At the DFT-r2SCAN level, diffusion of the interstitial O along the coincidence interface of B20 CoSi(001) with Ti-terminated TiN(111) (lattices matched 6:15 by surface cells, in-plane rotation 0°, TiN lattice strained to fit by 1.5% and -2.4%) (remark: this method missed its lab check; an idealized interface; the host has moments that may be an artifact; not relaxed in its magnetic state; r2SCAN probably overstates its magnetism; the interface was relaxed in a higher electronic state) shows a migration energy along [100] of 1.82 eV, a migration energy along [010] of 2.14 eV, an excess migration barrier over bulk for the easiest direction of 0.71 eV and a migration barrier in the easiest direction minus the bulk's, plus the segregation energy of -3.30 eV.
According to DFT-r2SCAN, an O atom (bonded to 3 In and 1 Ga; 2.85 Å from the defect) at an O vacancy holding one H (charge -1; as H on metal; the missing O was bonded to 2 In and 2 Ga; nearest metals Ga at 2.3 Å, In at 2.3 Å, Ga at 2.5 Å, In at 2.7 Å and Ga at 2.8 Å) in amorphous In-Ga oxide (In:Ga = 1:1) (remark: not checked against measurements; a learned potential made the glass; it may ionize in a larger cell; metals trap two of the electrons, and in HSE06 such forms are almost never as stable as charge +1; without the cell's charged background, about 0.2 eV higher per unit of positive charge; with the core hole its sign may differ) has an O 1s binding energy shift in the initial-state approximation, relative to the O mean in the pristine film of -0.07 eV and a ΔE_B(O 1s, initial state) with respect to the same site in the defect-free cell of -0.26 eV.
According to optB88-vdW//rev-vdW-DF2, Al(N(CH3)2)3 adsorbed on Al-terminated θ-CuAl2(001) precovered with 2.2 acac per nm² (1.83 nm² cell, acac: acetylacetonate) (remark: the same calculation in rev-vdW-DF2 missed its lab check on clean surfaces; the surface itself rearranges; the layer rearranges into a higher form than its reference, and a lower one may exist; the layer has a lower arrangement that the search missed) has a binding energy to the surface (negative if bound) of -1.75 eV and a ΔΔE_ads vs. clean surface (positive = weaker binding) of 1.04 eV.
At the PBE0-D3(BJ)/SMD//B3LYP-D4 level, B–O bond breaking by HF₂⁻(aq) in the B(OH)₂-OSi(OH)₃ cluster model of borosilicate glass (etchant 1 mol dm⁻³, 1 additional explicit solvent water, associative mechanism) (remark: this method missed its lab check; with so few waters the barrier may be far off) shows a largest free energy barrier at 25 °C measured from the reactants or any preceding minimum of 50.8 kJ/mol and a log10 of the per-bond transition state theory rate in s⁻¹ at 25 °C in 1 M etchant of 3.9.
At the r2SCAN molecular dynamics level, the recoil ejection of AlCl from the surface of pristine Al(111) after an uptake of 7.3 Cl atoms nm⁻² (kick along the outward normal to the group fragment of 1 Al and 1 Cl as a whole with ligands that it shared with its neighbours, which has 8 Al-Al and 1 Cl-Al bonds to the surface and whose Al lies 5.72 Å below the highest atom, 0.83 nm² cell at 0 K, one trajectory after a recoil of 3.503 eV) shows a greatest force pulling the fragment of 1 Al and 1 Cl back of 1.27 eV/Å, a rise of the fragment of 1 Al and 1 Cl at the greatest force of 0.52 Å, an angle of its flight from the normal (as the fragment of 1 Al and 1 Cl comes clear) of 36 degrees, a kinetic energy of its lateral motion (as the fragment of 1 Al and 1 Cl comes clear) of 0.09 eV, a kinetic energy of its rotation and vibration (as the fragment of 1 Al and 1 Cl comes clear) of 0.18 eV and a kinetic energy of the slab (as the fragment of 1 Al and 1 Cl comes clear) of 0.35 eV.
At the DFT-r2SCAN level, a Zn atom (bonded to 4 O at 1.94 to 2.04 Å) (the lower in coupling of 2 such) in amorphous Ga-Zn oxide (Ga:Zn = 1:5) (defect-free, quenched sample 6) (remark: such values missed their lab check; a learned potential made the glass) shows a QCC C_Q for Zn-67 of -14.0 MHz and a η_Q of 0.70.
At the DFT (LDA) level, rock salt-type GaN:Zn,Ge (16.7% Zn, 16.7% Ge, relative to all cations) (no applied stress, one SQS realization with cell contents Ga₃₂Zn₈Ge₈N₄₈) (remark: the same calculation in r2SCAN+rVV10 missed its lab check) shows an energy relative to the wurtzite phase of 784.8 meV per formula unit.
At the DFT-HSE06 level, a defect pair of a Sr-on-Zr substitution and a Nb-on-Zr substitution in monoclinic zirconium dioxide (charge 0, spin 1/2, about C1 symmetry, nucleus: O with 1 O at 2.09 Å and 4 Zr at 2.21 to 2.48 Å, 2.09 Å from the atom with the most spin) (remark: this charge is never the stable one) shows a principal component of A(¹⁷O) with the smallest absolute value of -7.14 MHz, a principal component of A(¹⁷O) with the second-largest magnitude of -8.23 MHz, a largest-magnitude principal value of the ¹⁷O hyperfine tensor of -220 MHz and a core spin-polarisation contribution to A_iso(¹⁷O) of 61.1 MHz.
At the DFT-PBEsol level, the band of the S-H stretch of weakly hydrogen-bonded SH2 bonded to Zn (the highest in wavenumber of 4 such; one mode per cell) on zinc-blende ZnS(110), with one H2S for each top Zn, a third of them split into SH and H (1.2 nm² cell) shows a band position (harmonic approximation) of 2267 cm⁻¹.
At the DFT-HSE06 level, a defect pair of the H interstitial and a W-on-Hf substitution in ordered Hf₀.₅Zr₀.₅O₂ (space group Pc, monoclinic) (polar orthorhombic phase, Hf and Zr in alternate (001) planes, charge 0, spin 1/2, about C1 symmetry, nucleus: H with 1 W at 1.65 Å and 1 Zr at 2.39 Å, part of the defect, 1.65 Å from the atom with the most spin) shows a weakest principal component of the ¹H hyperfine interaction of -38.1 MHz, a ¹H A-tensor principal component of second-largest magnitude of -67.9 MHz and a strongest principal component of the ¹H hyperfine interaction of -68.5 MHz.
At the HSE06-D3(BJ)//r2SCAN+rVV10 with a ωB97M-V cluster correction level, the reaction O-Zr(C5H5)(OH)2* + H2O → O-Zr(OH)3* + CpH (co-reactant's ligand exchange; following O-H* + ZrCp(NMe2)3 → O-Zr(C5H5)(NMe2)2* + HNMe2 and then O-Zr(C5H5)(NMe2)2* + H2O → O-Zr(C5H5)(NMe2)(OH)* + HNMe2 and then O-Zr(C5H5)(NMe2)(OH)* + H2O → O-Zr(C5H5)(OH)2* + HNMe2; the grafted Zr is bonded to one O of the surface) on OH-terminated α-cristobalite SiO₂(101) with 4.9 OH nm⁻² as single silanols (lateral cell size 1.63 nm²) (remark: r2SCAN+rVV10 missed its lab check on barriers; a higher saddle may lie on the way; a lower path may exist) shows a transition-state energy above the adsorbed reactants of 1.26 eV, a transition-state energy relative to the separated reactants of 0.51 eV, a backward activation energy from the adsorbed product complex of 0.73 eV and an overall energy barrier including desorption (largest rise from any state to a subsequent one) of 1.26 eV.
At the r2SCAN+rVV10//rev-vdW-DF2 level, solid Ga(hfac)(Me)2 (hypothetical molecular crystal isostructural with the In analogue, space group I41/a, 8 f.u. per primitive cell, ordered approximation to a disordered crystal) (remark: the same calculation in rev-vdW-DF2 missed its lab check on differences between like compounds) shows a solid-to-gas enthalpy change at 298 K of 76.5 kJ/mol.
At the ωB97M-V//ωB97X-D3(BJ) level, the gas-phase dissociation AsMe2(tBu)⁺ → AsMe2⁺ + tBu (remark: not checked against measurements) shows a fragmentation energy at 0 K of 2.55 eV.
According to DD-PBE0 on HSE06 geometries, a defect pair of a Sc-on-Si substitution and a Be-on-Si substitution in 4H-silicon carbide (4H polytype, charge 0, spin 1/2, on the quasi-cubic site of Si and the quasi-cubic site of Si, about C1 symmetry, nucleus: C with 4 Si at 1.88 to 1.89 Å, 2.88 Å from the atom with the most spin) has a ¹³C Fermi contact term a of 11.8 MHz, a ¹³C anisotropic hyperfine parameter b (A∥ = a + 2b) of 3.72 MHz and a local spin population from Voronoi analysis of 0.034 electrons.
According to r2SCAN ΔSCF on r2SCAN+rVV10 geometries, a C atom (in C4H13N2Si; bonded to 3 H and N; C-N 1.45 Å; one of 2 alike) of reacted SiH(NMe2)3 (split into C4H13N2Si (on Ga and N) and C2H6N (on Ga)) on clean GaN(101̄0) (surface coverage 1.01 nm⁻²) (remark: its lab check passed, but had no case like this; other products may be lower) has a BE(C 1s) relative to E_vac of the surface prior to adsorption (single-line experimental calibration) of 290.71 eV.
At the optB88-vdW//rev-vdW-DF2 level, SiF4 adsorbed on Si-terminated IrSi(011) (axes b < a < c) precovered with 15.3 Si per nm² (1.57 nm² cell) (remark: the same calculation in rev-vdW-DF2 missed its lab check on clean surfaces; the layer is metastable) shows a binding energy to the surface (negative if bound) of -0.34 eV and a ΔΔE_ads vs. clean surface (positive = weaker binding) of -0.02 eV.
According to RPBE ΔSCF on r2SCAN+rVV10 geometries, a surface Ti atom (bonded to 5 N, and to F of the adsorbate; 0.1 Å below the adsorbate-free surface's top heavy atom; one of 2 alike) beside intact adsorbed SiF2 on bare TiN(100) (coverage 0.86 per nm²) (remark: its lab check passed, but had no case like this) has a titanium 2p3/2 core-electron binding energy shift (ΔCEBE) from the same level in the substrate of 0.12 eV.
At the optB86b-vdW on r2SCAN geometries level, vacancy-mediated Cd diffusion in vanadium aluminum carbide (space group P6₃/mmc, hexagonal) (replacing aluminum, with an aluminum-site vacancy as its partner) (remark: not checked against measurements; activation energies built on it missed their lab check) shows a migration barrier within the (001) plane of 0.74 eV and a peak energy of the highest impurity–vacancy exchange step, measured from the most strongly bound impurity–vacancy pair of 0.61 eV.
According to harmonic transition-state theory on optB88-vdW//rev-vdW-DF2, the reaction HBr* → Br* + H* on Mo/Si-terminated tetragonal MoSi2(110) (remark: the same calculation in rev-vdW-DF2 missed its lab check on barriers; the saddle is mainly another motion than the bond's breaking) has a base-10 logarithm of the forward reaction rate constant in s⁻¹ at 200 °C of 12.5, a base-10 logarithm of the forward reaction rate constant in s⁻¹ at 300 °C of 12.6, a base-10 logarithm of the forward reaction rate constant in s⁻¹ at 400 °C of 12.7, a base-10 logarithm of the per-site reverse rate constant in s⁻¹ at 300 °C and unit coverages of 1.1 and a log10 of the probability of reaction per surface impingement from the gas at 300 °C of 0.0.
According to RPBE on rescaled r2SCAN geometries, the O-S pair (interstitial O and S on Mo's site) in Mo (space group Im-3m) (108-site supercell, 4.09 Å apart, sharing 1 host neighbour, O beside 5 Mo) (remark: not checked against measurements; the interaction reaches far, so further shells and periodic images may matter) has a binding energy (positive for attraction) of 0.561 eV.
According to DFT-r2SCAN, a defect pair of a Sn-on-Hf substitution and a S-on-O substitution in m-hafnia (ground-state configuration in each charge state) (remark: not checked against measurements) has a lowest eigenvalue of the elastic dipole tensor in charge state 0 (positive for lattice expansion) of 1.7 eV, a P_2 (q = 0), elastic dipole tensor eigenvalue with P_1 ≤ P_2 ≤ P_3 (positive for expansion) of 16.9 eV and a highest principal component of the elastic dipole tensor, P_max (charge state 0, positive for expansion of the host) of 20.1 eV.
According to optB88-vdW//rev-vdW-DF2, the Zr(CH₃)₂* + H* → Zr(CH₃)* + CH₄* step on the Si-terminated ZrSi₂ (021) surface (cell axes ordered c < a < b) (remark: this method puts whole depositions too far uphill) has a ΔE of reaction with adsorbates at infinite separation of 0.03 eV.
According to HSE06 on r2SCAN geometries, GaP (F-43m) with Cd replacing 3.12% of the Ga atoms (7.7×10²⁰ cm⁻³) (periodic charge-neutral doping, pristine r2SCAN lattice constants, SOC not included) (remark: not checked against measurements) has a Fermi velocity relative to that of the undoped band, corrected for supercell zone folding of 0.97, an unfolded spectral weight at the Fermi wave vector k_F of 84 %, a Cd band character at E_F of 4.2 % and a fraction of the band on the replaced host atom prior to doping, at the Fermi surface of 0.8 %.
At the DFT-HSE06 level, a Ti-on-Cd substitution in cadmium telluride (remark: spin-orbit coupling matters here, and is left out; less sure for a partly filled d or f shell; this method missed its lab check) shows a donor level (+/0) above E_v of 0.71 eV and a donor level (+/0) below E_c of 0.87 eV.